Computed values

r2SCAN run on La-Pd-Au-Al compound LaPdAuAl₂ (P4/nmm) finished: unscreened Drude plasma frequency ħω_p = 4.31 eV, lowest principal unscreened plasma frequency = 2.69 eV, lowest volume plasmon energy E_p = 12.96 eV, Q_LSP (−ε′/ε″) at 633 nm = 0.41, solar absorptance of an opaque sample = 37 %, visible light transmittance of a 10 nm film = 34 %
r²SCAN+rVV10 run on Ba2InSb2 (Cmc21) finished: unscreened Drude plasma frequency ħω_p = 1.79 eV, lowest principal unscreened plasma frequency = 1.04 eV, lowest volume plasmon energy E_p = 10.40 eV, interband threshold energy E_ib = 0.32 eV, solar absorptance of an opaque sample = 64 %, visible light transmittance of a 10 nm film = 39 %
r2SCAN run on Nb-Co-Ga compound NbCo₃Ga₂ (P4/mmm) finished: unscreened Drude plasma frequency ħω_p = 4.14 eV, lowest principal unscreened plasma frequency = 2.77 eV, lowest volume plasmon energy E_p = 19.34 eV, solar absorptance of an opaque sample = 45 %, visible light transmittance of a 10 nm film = 24 %, width of the hyperbolic region = 0.00 eV
r2SCAN run on quaternary Heusler MnFeCoGe finished: unscreened Drude plasma frequency ħω_p = 2.07 eV, lowest volume plasmon energy E_p = 19.91 eV, solar absorptance of an opaque sample = 48 %, visible light transmittance of a 10 nm film = 23 %, mean interband ε″ (800–2500 nm) = 29
r2SCAN run on Sc2Ir2O7 (Fd-3m) finished: unscreened Drude plasma frequency ħω_p = 1.59 eV, lowest volume plasmon energy E_p = 1.18 eV, photon-energy span of the clear window above the plasmon = 0.00 eV, solar absorptance of an opaque sample = 78 %, visible light transmittance of a 10 nm film = 92 %, mean interband ε″ (800–2500 nm) = 5.2
r2SCAN run on Ba-Ag-Al compound BaAg₃Al₅ (Cmcm) finished: unscreened Drude plasma frequency ħω_p = 3.98 eV, lowest principal unscreened plasma frequency = 3.20 eV, lowest volume plasmon energy E_p = 11.34 eV, Q_LSP (−ε′/ε″) at 633 nm = 0.07, solar absorptance of an opaque sample = 36 %, visible light transmittance of a 10 nm film = 18 %
r2SCAN run on calcium platinum gallium germanide Ca₂Pt₃Ga₄Ge (P4̄m2) finished: unscreened Drude plasma frequency ħω_p = 5.13 eV, lowest principal unscreened plasma frequency = 2.98 eV, lowest volume plasmon energy E_p = 14.00 eV, Q_LSP (−ε′/ε″) at 633 nm = 0.57, solar absorptance of an opaque sample = 32 %, visible light transmittance of a 10 nm film = 28 %
r2SCAN run on Mg-Ir-Pt compound Mg₃IrPt₂ (Cmmm) finished: unscreened Drude plasma frequency ħω_p = 5.74 eV, lowest principal unscreened plasma frequency = 5.46 eV, lowest volume plasmon energy E_p = 16.17 eV, Q_LSP (−ε′/ε″) at 633 nm = 0.68, solar absorptance of an opaque sample = 31 %, visible light transmittance of a 10 nm film = 26 %
r2SCAN run on LaSc2In3 (P4/mmm) finished: unscreened Drude plasma frequency ħω_p = 2.98 eV, lowest principal unscreened plasma frequency = 1.82 eV, lowest volume plasmon energy E_p = 12.14 eV, Q_LSP (−ε′/ε″) at 633 nm = 0.11, solar absorptance of an opaque sample = 41 %, visible light transmittance of a 10 nm film = 23 %
r2SCAN run on Pd-Cu-Al compound Pd₃CuAl₄ (R3) finished: unscreened Drude plasma frequency ħω_p = 4.83 eV, lowest principal unscreened plasma frequency = 4.41 eV, lowest volume plasmon energy E_p = 17.98 eV, solar absorptance of an opaque sample = 44 %, visible light transmittance of a 10 nm film = 26 %, width of the hyperbolic region = 0.00 eV
r2SCAN run on Pd₅GeSb (P4/mmm) finished: unscreened Drude plasma frequency ħω_p = 4.31 eV, lowest principal unscreened plasma frequency = 4.21 eV, lowest volume plasmon energy E_p = 19.90 eV, Q_LSP (−ε′/ε″) at 633 nm = 0.27, solar absorptance of an opaque sample = 39 %, visible light transmittance of a 10 nm film = 26 %
r2SCAN run on Ba-Pd-Sn compound Ba₂PdSn₃ (Fmmm) finished: unscreened Drude plasma frequency ħω_p = 2.49 eV, lowest principal unscreened plasma frequency = 1.45 eV, lowest volume plasmon energy E_p = 10.44 eV, solar absorptance of an opaque sample = 56 %, visible light transmittance of a 10 nm film = 37 %, width of the hyperbolic region = 0.00 eV